At the LC-ωPBE-D3(BJ)/SMD//B3LYP-D4 level, aqueous Si–N cleavage of the Si(NH2)F2-NHSiH3 cluster model of SiN_x with water as the reactant and H3PO4 as the promoter (3 further explicit waters, etchant at 1 mol/L, associative path) (remark: this method missed its lab check; in ωB97M-V/SMD it lies below a neighboring minimum, so is no barrier from that side) shows a Gibbs energy of the fourth transition state relative to the separated reactants (H transfer, 25 °C) of -67.0 kJ/mol and a Gibbs energy of the seventh transition state relative to the separated reactants (H transfer, 25 °C) of -63.6 kJ/mol. At the rev-vdW-DF2//r2SCAN+rVV10 level, BH3-adsorbed α-cristobalite SiO2 (101) surface, 4.9 single silanol groups/nm² (coverage 0.61 per nm², intact) (remark: the same calculation in r2SCAN+rVV10 missed its lab check) shows an adsorption energy (against half a free B2H6 molecule) of 0.14 eV. According to scalar-relativistic r2SCAN, an isolated system of one neutral titanium atom and one neutral rhenium atom (lowest electronic state found, spin-unrestricted) has an expectation value of S² (1.3 Å apart) of 0.75, an expectation value of S² (1.4 Å apart) of 0.76, an expectation value of S² (1.5 Å apart) of 0.76, an expectation value of S² (1.6 Å apart) of 0.76, an expectation value of S² (1.8 Å apart) of 0.82 and an expectation value of S² (2 Å apart) of 1.69. According to B3LYP-D4/C-PCM with no outer waters, the [Ni(NH3)(OH)(H2O)4]⁺ cation in water (octahedral, triplet) has a bond length from Ni to ammonia of 2.086 Å, a bond length from Ni to hydroxide of 1.985 Å, a shortest bond length from Ni to water of 2.149 Å and a longest bond length from Ni to water of 2.156 Å. According to DD-r2SCAN + one-dimensional multiphonon theory with HSE06 coupling, the Mg_{Hf} defect in ZrHfO4 in Pc (net spin 1 μB at charge +1 and 0 μB at charge 0, in a metastable form at charge 0) (remark: the same atoms are lower as another defect; the host also self-traps holes; from an extrapolated curve; such values missed their lab check badly, and real capture can be far faster) has a direct multiphonon capture cross-section at 300 K (hole capture at charge 0) of 8.1e-15 cm². At the r2SCAN with HSE06 band edges level, the Na_{Ga} defect in zinc-blende GaP (in the growth that favours it most, with chemical potentials relative to the elements of -0.58 eV for Na and -0.61 eV for Ga) (remark: not converged with the cell's size; not checked against measurements) shows a formation energy with Fermi level at valence band top (charge +2) of 4.05 eV. At the ωB97M-V//ωB97X-D3(BJ) level, the reactant complex of the gas-phase protolysis MoH2Cp2 + HCOOH → MoH2(HCOO)Cp + CpH (singlet) (remark: not checked against measurements) shows an enthalpy at 298 K relative to the separated reactants of -39.2 kJ/mol. According to PBEsol on r2SCAN+rVV10 geometries, the 8-formula-unit perovskite CaTiO3 cell containing 2 Sc in place of Ti and 1 vacant O site (lowest arrangement found, stress-free, space group P1, pseudocubic axes a ≤ b ≤ c) (remark: not checked against measurements) has a mean Born effective charge of Ti along a of 6.02 e, a mean Born effective charge of Ti along b of 6.09 e, a mean Born effective charge of Ti along c of 5.12 e, a mean Born effective charge of O along a of -2.82 e, a mean Born effective charge of O along b of -2.83 e and a mean Born effective charge of O along c of -2.64 e. At the RPBE//rev-vdW-DF2 level, surface decomposition of CHOH* to HCO* + H* on the Si termination of NiSi2(111) (remark: not checked against measurements) shows a reaction energy (each species adsorbed separately) of -0.44 eV. At the harmonic transition-state theory on r2SCAN+rVV10//rev-vdW-DF2 level, the dissociation of adsorbed CH3CH2CC into adsorbed CH3CHCC and H on the Co/Si-terminated CoSi2(110) surface (remark: the same calculation in rev-vdW-DF2 missed its lab check on barriers) shows a log10 of the forward rate constant in s⁻¹ (200 °C) of 4.2, a log10 of the forward rate constant in s⁻¹ (300 °C) of 5.6, a log10 of the forward rate constant in s⁻¹ (400 °C) of 6.6 and a log10 of the backward rate constant in s⁻¹ (300 °C, per site at unit coverages) of 8.1. According to r2SCAN+rVV10, the band of the bend of OH bonded to In and Zn (mixed with the bend of OH bonded to two Zn; the lower in wavenumber of 2 such; one mode per cell) on amorphous InGaZnO4 with 6.9 OH per nm² (1.2 nm² cell) (remark: not checked against measurements; one small patch, and a learned potential made the glass) has an infrared intensity (per cell, field normal to the surface) of 27 km/mol. At the r2SCAN+rVV10//rev-vdW-DF2 level, the reaction Pt(MeCp)(CH3)3(g) + H2(g) → Pt(s) + cyclo[C(CH2)CHCHCHCH](g) + 3 CH4(g) (remark: this method missed its lab check, putting depositions too far uphill) shows an electronic reaction energy of -1.96 eV, a reaction free energy with each gas at 1 bar (200 °C) of -3.17 eV, a reaction free energy with each gas at 1 bar (300 °C) of -3.42 eV and a reaction free energy with each gas at 1 bar (400 °C) of -3.66 eV. At the GGA-PBEsol level, the Mn_{i} defect in zinc-blende SiC (in the lowest form on its migration path) (remark: not checked against measurements) shows a relaxation volume (charge +2, Fermi level at the valence band top) of 11.1 Å³ and a relaxation volume (charge +2, Fermi level at the conduction band bottom) of 9.8 Å³. According to transition-state theory on RPBE//r2SCAN+rVV10, the reaction SiHCl(g) + H* → SiH2Cl* (insertion in a surface bond) at a surface Ge atom next to Ge on hydrogen-passivated silicon (001) surface with 2×1 periodicity (2.36 nm² cell) (remark: not checked against measurements; a lower path may exist) has a log10 of the rate of crossing the barrier in s⁻¹ (from the gas at 1 Torr, per free site, 400 °C) of 2.4, a log10 of the rate of crossing the barrier in s⁻¹ (from the gas at 1 Torr, per free site, 600 °C) of 2.4, a log10 of the rate of crossing the barrier in s⁻¹ (from the gas at 1 Torr, per free site, 800 °C) of 2.5 and a log10 of the rate of crossing the barrier in s⁻¹ (from the gas at 1 Torr, per free site, 1000 °C) of 2.5. According to r2SCAN+rVV10, GeEt4 adsorbed on hydroxylated α-Al2O3(0001), with 15.3 bridging OH per nm² (coverage 0.73 per nm², intact) has a net Bader charge on the adsorbate of 0.00 e and a vacuum level shift on adsorption of -0.01 eV. At the optB88-vdW//rev-vdW-DF2 level, the reaction Al(N(CH3)2)2Br* → Al(N(CH3)2)2* + Br* on Al-terminated Al3Ti(110) (remark: the same calculation in rev-vdW-DF2 missed its lab check) shows an activation barrier from the adsorbed reactant of 0.34 eV and an energy of the transition state relative to the gas-phase reactant of -2.54 eV. At the r2SCAN-D4//ωB97X-D3(BJ) level, gaseous SbEt (name: ethylantimony) (remark: not checked against measurements) shows a vertical ionization energy of 8.03 eV, an adiabatic ionization energy of 7.95 eV, a vertical electron affinity of 0.94 eV, an adiabatic electron affinity of 1.01 eV and an anion vertical detachment energy of 0.99 eV. At the PBE0-D3(BJ) level, the gas-phase reaction BiEt3 + NH3 → BiEt2(NH2) + C2H6 (remark: not checked against measurements; the barrier from the reactants' complex may be much higher) shows an activation enthalpy at 298 K (one step, from separated reactants) of 170.4 kJ/mol and an activation entropy at 298 K and 1 bar (one step, from separated reactants) of -144 J/(mol K). According to r2SCAN+rVV10, the reaction Ti(NMe2)4 → Ti(NMe2)3* + NMe2* (Ti(NMe2)4 = tetrakis(dimethylamido)titanium) at a full inhibitor layer of (dimethylamino)trimethylsilane (bound by SiMe3(NMe2) → SiC5H14N* + ½ H2; 1.9 per nm²) on clean ruthenium (0001) surface (1.57 nm² cell) (remark: not checked against measurements; the inhibitors move aside, over an unknown barrier) has a reaction energy (from the separated reactants to the adsorbed products) of -0.30 eV. At the r²SCAN level, an H atom (neighbours In at 1.90 Å (which has 4 O), In at 2.05 Å (5 O); nearest O at 2.66 and 2.71 Å) at an O vacancy holding one H (charge -1; as H on metal; the missing O was bonded to 4 In; nearest metals In at 2.1 Å, In at 2.3 Å, In at 2.3 Å, In at 2.6 Å and Ga at 3.1 Å) in amorphous InGaO_x (In/Ga = 1/1) (remark: such values missed their lab check, which had only other elements; a learned potential made the glass; it may ionize in a larger cell; metals trap two of the electrons, and in HSE06 such forms are almost never as stable as charge +1) shows a quadrupole coupling C_Q of ²H of 0.048 MHz and a field-gradient asymmetry η of 0.33. According to optB88-vdW//r2SCAN+rVV10, the reaction [C4H9S]* + Mo(cht)(CO)3 → [C4H9S]Mo(cht)(CO)2* + CO (Mo(cht)(CO)3 = tricarbonyl(cycloheptatriene)molybdenum) at a full inhibitor layer of butanethiol (bound by BuSH → C4H9S* + ½ H2; 5.9 per nm²) on bare Mo(110) (1.54 nm² cell) (remark: not checked against measurements; a higher saddle may lie on the way; a spectator ligand has slipped on or left its metal; from a constrained structure, not a true saddle; the products lie above the transition state) has a transition-state energy (relative to the separated reactants) of 2.32 eV. According to HSE06-D3(BJ)//r2SCAN+rVV10 with a CCSD(T) cluster correction, the reaction PH3(g) + Cl* → PH2* + HCl(g) (exchange with a surface group; the two bonds swap partners) at a surface Ge atom on chlorine-covered germanium (111) surface (1.25 nm² cell) (remark: not checked against measurements) has an adsorption energy before reaction (negative if bound) of -0.15 eV, a reaction energy (from the separated reactants to the separated products) of 0.03 eV, a reaction energy (from the separated reactants to the adsorbed products, before desorption) of -0.12 eV and a desorption energy of the gaseous product of 0.15 eV. According to DD-r2SCAN, Ti on Hf's site in monoclinic HfO2 in P21/c (net spin 0 μB at charge 0 and 1 μB at charge -1) (remark: such values missed their lab check) has a relaxation energy (charge 0, from the geometry of charge -1) of 1.05 eV, a Huang Rhys factor (charge 0, from the geometry of charge -1) of 18, an effective phonon energy (charge 0, along the 0/-1 configuration coordinate) of 53 meV, a relaxation energy (charge -1, from the geometry of charge 0) of 1.08 eV, a Huang Rhys factor (charge -1, from the geometry of charge 0) of 19 and an effective phonon energy (charge -1, along the 0/-1 configuration coordinate) of 50 meV. At the r²SCAN level, an O atom (bonded to 1 In and 3 Zn; 3.95 Å from the defect) at interstitial H (charge -1; as a hydroxyl; nearest metals Zn at 2.4 Å, Zn at 2.5 Å, Ga at 2.5 Å, Ga at 2.8 Å and In at 3.2 Å) in amorphous mixed oxide of indium, gallium and zinc in the atomic proportions 1:1:4 (remark: such values missed their lab check; a learned potential made the glass; it may ionize in a larger cell; metals trap two of the electrons, and in HSE06 such forms are almost never as stable as charge +1; includes a lasting rearrangement of the glass) shows a quadrupole coupling C_Q of ¹⁷O of -1.69 MHz and a field-gradient asymmetry η of 0.49.